metal-insulator-metal structure with Pt(111) electrodes and an amorphous HfO2 dielectric, O atom (bonded to 2 Hf at 2.06 to 2.07 Å and 1 Pt at 2.21 Å; 2.3 Å into the amorphous HfO2 from the electrode's outer plane) in a stack / r2SCAN ΔSCF (remark: atoms' shifts narrowly missed their lab check; one small model of the interface; the stack has a lower, rebuilt form; the oxide's binding energies are probably too high) / core-level O 1s binding energy (from the Fermi level, calibrated to one measured line): 529.13 eV
reaction Mo((CH3)3CN)(N(CH3)2)2* → Mo((CH3)3CN)(N(CH3)2)* + N(CH3)2* on Mo(110) / harmonic transition-state theory on r2SCAN+rVV10//rev-vdW-DF2 (remark: the same calculation in rev-vdW-DF2 missed its lab check on barriers) / log10 of the forward rate constant in s⁻¹ (200 °C): 6.7 / log10 of the forward rate constant in s⁻¹ (300 °C): 7.8 / log10 of the forward rate constant in s⁻¹ (400 °C): 8.6 / log10 of the backward rate constant in s⁻¹ (300 °C, per site at unit coverages): 3.2
perovskite-phase SrTiO3 with Zr occupying 1 of the Ti sites in 8 formula units, stress-free, space group R3, pseudocubic axes a ≤ b ≤ c, single domain at 0 K and fixed strain / r2SCAN+rVV10 with PBEsol's Born charges and ε∞ (remark: this method missed its lab check; seems to include a switch that may be irreversible; the cell is polar, so this may be a frozen ferroelectric's response; omits the quantum motion that keeps real SrTiO3 non-polar) / permittivity between fields of ±1 MV/cm (along c): 233 / polarization induced by 1 MV/cm (along c, in the stiffer sense): 6.37 μC/cm² / energy density stored at 1 MV/cm (along c, in the stiffer sense): 2.88 J/cm³ / polarization induced by 1 MV/cm (along c, in the softer sense): 34.77 μC/cm² / energy density stored at 1 MV/cm (along c, in the softer sense): 3.77 J/cm³
SiH2(NEt2)2 adsorbed on dried amorphous SiO2, with strained, exposed Si and 1.4 free OH per nm², adsorbed without dissociation, 0.69/nm² / r2SCAN+rVV10 (remark: one small patch, and a learned potential made the glass; the surface is metastable, as it has a lower form; at best metastable, as a reacted form is lower in r2SCAN+rVV10) / net Bader charge on the adsorbate: 0.10 e / vacuum level shift on adsorption: -1.24 eV
Ir(111) (clean surface), C atom (bonded to 3 H and N; one of 6 alike) of intact adsorbed ZrCp(NMe2)3, areal coverage of 0.98 per square nanometer / r2SCAN+rVV10 (remark: at best metastable, as a reacted form is lower) / shortest bond length C-H: 1.09 Å / longest bond length C-H: 1.11 Å / bond length C-N: 1.47 Å / height above the adsorbate-free surface's top heavy atom: 2.8 Å
elementary step CH3OH* → CH3O* + H* on Cl-covered Rh(111) with 6.0 preadsorbed Cl atoms per nm², surface cell area 1.01 nm² / rev-vdW-DF2 (remark: not checked against measurements) / reaction energy (each species adsorbed separately): 0.50 eV
aqueous cleavage of the Si-O bond of Si(C2H5)(OH)2-OSiH3 (a cluster model of a low-k film or a silane's monolayer) by water, associative mechanism, in pure water, 3 extra water molecules treated explicitly / PBE0-D3(BJ)/SMD//B3LYP-D4 (remark: this method missed its lab check; the change with temperature is unreliable) / log10 of the Eyring rate per bond in s⁻¹ (80 °C, in pure water): -4.3 / log10 of the Eyring rate per bond in s⁻¹ (160 °C, in pure water): -3.0
amorphous oxide with a metal composition of In:Ga:Zn = 1:1:4, In atom (bonded to 5 O at 2.04 to 2.26 Å), defect-free, melt-quenched sample 2 / r²SCAN (remark: such values missed their lab check, which had only other elements; a learned potential made the glass) / quadrupole coupling C_Q of ¹¹⁵In: -258 MHz / field-gradient asymmetry η: 0.74
4H-CSi, substitutional Cr impurity at the Si site, 4H polytype, charge -2, spin 2, on the quasi-cubic site of Si, about C3v symmetry, nucleus: Cr with 4 C at 2.05 to 2.07 Å, part of the defect and with the most spin / DD-PBE0 on HSE06 geometries (remark: transition-metal guests' couplings missed their lab check; the orbital term is left out, and may be large) / isotropic ⁵³Cr hyperfine coupling a: 14.3 MHz / axial ⁵³Cr hyperfine coupling b (A∥ = a + 2b): 4.86 MHz
near-interface W_Ga with added H in a-SiO2/a-InGaZnO4 (model 2), a-InGaZnO4 side of interface 1, d = 6.8 Å / HSE (remark: one site in one model) / net spin moment (charge state +4): 0.00 μB
amorphous Si3N4 surface with 4.3 NH2 nm⁻² and 4.3 NH nm⁻², reaction [C5H8O2]H* + RuO4 → [C5H8O2]ORuO2(OH)* at a full inhibitor layer of pivalic acid (bound by tBuCOOH + NH2* → C5H9O2* + NH3; 3.4 per nm²), 1.16 nm² supercell / HSE06-D3(BJ)//r2SCAN+rVV10 (remark: not checked against measurements; an unconfirmed saddle; its edge-sharing tetrahedra may be unusually reactive; one patch of a glass that a learned potential made; the slab has a lower form) / transition-state energy (relative to the separated reactants): 0.83 eV
the gas-phase reaction Si(NEtMe)(OMe)3 → Si(NHMe)(OMe)3 + C2H4 / transition-state theory on ωB97M(2)//PBE0-D3(BJ) (remark: not checked against measurements) / log10 of the high-pressure rate constant in s⁻¹ (200 °C): -19.1 / log10 of the high-pressure rate constant in s⁻¹ (300 °C): -13.4 / log10 of the high-pressure rate constant in s⁻¹ (400 °C): -9.4
aqueous reaction in which water, with the aid of H3PO4, breaks the Si-Cl bond on post-halogen-etch silicon (modeled as the cluster Si(SiH3)3-Cl), extra explicit waters: 3, etchant: 1 M, mechanism: associative / ωB97M-V/SMD//B3LYP-D4 (remark: this method missed its lab check) / Gibbs energy of the reactant complex relative to the separated reactants (25 °C): 30.8 kJ/mol / Gibbs energy of the first transition state relative to the separated reactants (Si-O forms, 25 °C): 35.8 kJ/mol / Gibbs energy of the intermediate relative to the separated reactants (adduct, 25 °C): 34.2 kJ/mol / Gibbs energy of the second transition state relative to the separated reactants (Si-Cl breaks and H transfer, 25 °C): 35.3 kJ/mol / Gibbs energy of the product complex relative to the separated reactants (25 °C): 9.3 kJ/mol
a free-standing (011) film of 8 cation layers cut from polar orthorhombic (Pca21) Hf0.5Zr0.5O2, polar axis c, Hf and Zr in alternate planes, with 3 NH3 taken up on each face per 37 Å² cell / r2SCAN on r2SCAN+rVV10 geometries (remark: not checked against measurements; includes the effect of the field from its faces' net charge) / excess energy per surface area (mean of both faces, relative to the crystal and free NH3 at 0 K): 0.526 J/m² / energy relative to the bulk monoclinic (P21/c) phase and free NH3 at 0 K: 208.6 meV per cation
the gas-phase dissociative ionization e⁻ + AlCl(SMe) → Al(SMe)⁺ + Cl + 2 e⁻ / B2GP-PLYP-D3(BJ)//ωB97X-D3(BJ) (remark: not checked against measurements) / thermochemical threshold energy at 0 K: 11.47 eV
amorphous oxide with a metal composition of In:Ga:Zn = 1:1:2, O atom (bonded to 1 In, 1 Ga and 1 Zn; 2.53 Å from the defect) at an O vacancy (charge 0; the missing O was bonded to 1 In, 1 Ga and 1 Zn; nearest metals Ga at 1.4 Å, In at 1.8 Å, Zn at 2.4 Å, Zn at 3.2 Å and Zn at 3.3 Å) / LAK on r2SCAN geometries (remark: such values missed their lab check; a learned potential made the glass) / quadrupole coupling C_Q of ¹⁷O: 4.72 MHz
H-covered Si(001)-2×1, reaction GaCl3(g) + H* → GaCl2* + HCl(g) (exchange with a surface group; the two bonds swap partners) at a surface Si atom, 2.36 nm² surface cell / HSE06-D3(BJ)//r2SCAN+rVV10 (remark: not checked against measurements) / activation barrier (from the adsorbed state): 1.20 eV / transition-state energy (relative to the separated reactants): 0.40 eV / reverse barrier (from the adsorbed products): 0.81 eV / overall barrier (largest rise from any state to a later one, desorption included): 1.20 eV
gas-phase reaction SiMe3(nBu) → SiMe3 + nBu / a collision-limit estimate on CCSD(T)//PBE0-D3(BJ) (remark: not checked against measurements) / log10 of an upper bound on the high-pressure rate constant in s⁻¹ (200 °C): -20.9 / log10 of an upper bound on the high-pressure rate constant in s⁻¹ (300 °C): -13.7 / log10 of an upper bound on the high-pressure rate constant in s⁻¹ (400 °C): -8.7
amorphous oxide with a metal composition of In:Ga:Zn = 3:1:1, In atom (bonded to 5 O at 2.09 to 2.21 Å), defect-free, melt-quenched sample 1 / HSE06 on r2SCAN geometries (remark: such values missed their lab check, which had only other elements; a learned potential made the glass) / quadrupole coupling C_Q of ¹¹⁵In: -94 MHz
Si3N4 on polar-face Al0.25Ga0.75N, mean line of the regular Si atoms inside the amorphous Si3N4 in a stack / PBEsol on HSE06 geometries (remark: one small model of the interface; the frozen core made Si's shifts 12% too large in test molecules) / standard deviation over atoms of the initial-state Si 2p shift: 0.46 eV
isolated Cu adatom on Cu(100) with 0.25 ML of Ag substituted into the surface layer / GGA-PBEsol (remark: the same calculation in r2SCAN+rVV10 missed its lab check on metal adatoms; the added element's arrangement is assumed) / adsorption energy from the free atom (negative if bound): -3.230 eV
gas-phase reaction LaCp3(PMe3) → LaCp3 + PMe3 / PBE0-D3(BJ) (remark: not checked against measurements) / bond dissociation enthalpy at 298 K: 90.7 kJ/mol / reaction entropy at 298 K and 1 bar: 169 J/(mol K)
the aqueous cleavage of the Si-O bond of Si(CH3)3-OCH2CH3 by water, 3 further explicit waters, in pure water, direct path with no adduct / r2SCAN-D4/SMD//B3LYP-D4 (remark: this method missed its lab check; the change with temperature is unreliable) / log10 of the Eyring rate per bond in s⁻¹ (80 °C, in pure water): -8.3 / log10 of the Eyring rate per bond in s⁻¹ (160 °C, in pure water): -6.0
reaction Ti(N(CH3)2)2(NH)* → Ti(HN(CH3)2)(N(CH3)2)N* on N/Ti-terminated TiN(100) / optB88-vdW//rev-vdW-DF2 (remark: this method puts whole depositions too far uphill) / reaction energy (each species adsorbed separately): 0.96 eV
layered hexagonal (held flat) Al0.75Sc0.25N with B on 8.33% of the cation sites, stress-free, one quasi-random Al32Sc12B4N48 cell / r2SCAN+rVV10 / volume per cation site: 21.08 Å³ / c/a ratio: 1.297
amorphous HfO2 with 6.7 OH per nm², surface Hf atom (bonded to 6 O, and to F of the adsorbate; 1.4 Å below the adsorbate-free surface's top heavy atom) beside intact adsorbed hexafluoroacetylacetone (enol), coverage 0.84 per nm² / r2SCAN+rVV10 (remark: one small patch, and a learned potential made the glass; at best metastable, as a reacted form is lower; a bond of the surface opens) / shortest bond length Hf-O: 1.99 Å / longest bond length Hf-O: 2.25 Å / bond length Hf-F (to the adsorbate): 2.46 Å
amorphous oxide with a metal composition of In:Ga:Zn = 5:1:3, O atom (bonded to 2 In and 1 Ga; 3.14 Å from the defect) at interstitial H (charge -1; as H on metal; nearest metals In at 1.8 Å, Zn at 1.9 Å, In at 2.3 Å, Ga at 2.5 Å and Zn at 3.4 Å) / r²SCAN (remark: such values missed their lab check; a learned potential made the glass; usually not the lowest form at this charge) / quadrupole coupling C_Q of ¹⁷O: 5.51 MHz / field-gradient asymmetry η: 0.36
loss of one H atom from adsorbed COH to the Co/Si-terminated CoSi(100) surface, leaving CO* and H* / RPBE//rev-vdW-DF2 (remark: not checked against measurements) / reaction energy (each species adsorbed separately): -1.79 eV
the reaction cyclo[CH(CH(CH3)2)CH2CH2CH(CH3)CH2CH2]* → cyclo[C(CH(CH3)2)CH2CH2CH(CH3)CH2CH2]* + H* on Ru(10-15) / optB88-vdW//rev-vdW-DF2 (remark: the same calculation in rev-vdW-DF2 missed its lab check) / activation barrier from the adsorbed reactant: 0.86 eV / energy of the transition state relative to the gas-phase reactant: -0.55 eV
Ba3Bi4Li4 in Immm, r2SCAN-optimized geometry with lattice parameters a < b < c / r2SCAN + Boltzmann transport with a constant mean free path (remark: this method missed its lab check; without dispersion, so weakly bound layers or chains may lie too far apart; so anisotropic that a polycrystal's value can lie far from the mean) / ordinary weak-field Hall coefficient at 295 K (negative if electron-like) (field along a): 52.2 ×10⁻¹⁰ m³/C / ordinary weak-field Hall coefficient at 295 K (negative if electron-like) (field along b): 306 ×10⁻¹⁰ m³/C / ordinary weak-field Hall coefficient at 295 K (negative if electron-like) (field along c): 23.3 ×10⁻¹⁰ m³/C / ordinary weak-field Hall coefficient at 295 K (negative if electron-like) (averaged over directions): 127 ×10⁻¹⁰ m³/C
a-TiO2 (4.1 OH/nm²), reaction O-H* + HfCp2Cl2 → O-Hf(C5H5)2Cl* + HCl (HfCp2Cl2 = dichlorobis(cyclopentadienyl)hafnium), 1.46 nm² supercell / ωB97M-V//r2SCAN+rVV10 (remark: not checked against measurements; one patch of a glass that a learned potential made) / reaction energy (from the separated reactants to the adsorbed products): -1.05 eV / reaction energy (from the separated reactants to the separated products): -0.46 eV / reaction energy (from the separated reactants to the separated products, with the surface annealed): -0.65 eV / desorption energy of the gaseous product: 0.58 eV
GaN, complex of a vacant Ga site and a substitutional F impurity at the N site, charge 0, C1 but nearly Cs symmetry, atom: the defect's F, with 3 Ga as neighbours / PBEsol at r2SCAN's lattice / single-atom (Einstein) wavenumber (stiffest axis, with all other atoms held): 290 cm-1